Formula  Symmetry  Case  Method  Remark  Result
triclinic La₈CuSn₂  #2  In_Sn defect, 1 out of 6  r2SCAN meta-GGA  doubtful: the result may have an error that comes from the set-up or the analysis  mean distance from the doped site to its 11 nearest neighbours 3.535 Å
orthorhombic ScMoB₂  #38  (010) surface plane, film thickness 4.9 Å  HSE06 hybrid DFT  -  density of states within about 0.2 eV of the Fermi level 0.623 states/eV per atom
tetragonal Ca₄Mg  #114  (110) surface plane, film thickness 14.9 Å  vdW-DF2  doubtful: it includes the strain energy of another functional's geometry  surface energy 0.3 J/m²
TaCo4Al5  P4/mmm  (101) surface, 8.3 Å film  HSE06 hybrid DFT  doubtful: it includes the strain energy of another functional's geometry  surface energy 3.0 J/m²
rhombohedral Y₈NSe₃S₃  #166  neutral V_S defect, 30-atom host supercell  HSE06 hybrid DFT  -  density of states within about 0.4 eV of the Fermi level 0.334 states/eV per atom
monoclinic CaTiGe₂O₇  #5  N_O defect (site 2 of 4), 1 out of 21  r2SCAN meta-GGA  -  substitution energy 4.7 eV
monoclinic Sb₂AsS₂  #12  Pb_As defect, 1 out of 6  rVV10  -  density of states within about 0.4 eV of the Fermi level 0.223 states/eV per atom
triclinic TiVWFe₅Co₄  #1  -  PET-OMat-S (machine-learned potential)  -  bulk modulus 75 GPa
monoclinic BaMnAs₂O₈  #12  neutral V_As defect, 36-site supercell, all Δμ = 0 relative to the elemental phases  GGA-PBEsol  not the ground state  defect formation energy 7.1 eV
tetragonal Ti₂NiZn₅  #139  neutral Ti_Zn defect (next to 4 Ni and 8 Zn), 32-atom host supercell  GGA-PBEsol  -  density of states within about 0.4 eV of the Fermi level 0.650 states/eV per atom
tetragonal TaNbSn  #107  -  HSE06 hybrid DFT  doubtful: it includes the strain energy of another functional's geometry  energy of formation -0.2 eV per atom
monoclinic PtAg₃  #12  (010) surface plane, film thickness 8.5 Å  DFT-LDA  -  work function 4.8 eV
tetragonal NiCu₂In  #123  -  MS-B86bl  -  density of states within about 0.4 eV of the Fermi level 0.443 states/eV per atom
CdIn2O4  I41/amd  Pt substituting for In, 1 in 8  r2SCAN+D3(BJ)-ATM  -  theoretical widest gap near the Fermi level 1.051 eV; theoretical gap between filled and empty levels 0.000 eV
monoclinic ordered CuAl₀.₅Ga₀.₅Se₀.₅Te₁.₅  #8  -  MACE-MPA-0 (machine-learned potential)  -  shear modulus (Hill average) 20.64 GPa; Young's modulus (Hill average) 54.07 GPa; highest zone-centre vibration of the computed cell 334.3 cm⁻¹; energy of mixing from Cu2Ga2SeTe3 and Cu2Al2SeTe3 in the Cm structure -1.216 meV/atom; Poisson's ratio (Hill average) 0.310; longitudinal speed of sound in a polycrystal 3.760 km/s
cubic Ca₆VO₈  #225  Na_Ca defect, 1 out of 12  r2SCAN meta-GGA  -  spin polarisation near the Fermi level 98.30 %; net spin moment of the cell 1.001 μB; largest spin moment on one atom 0.522 μB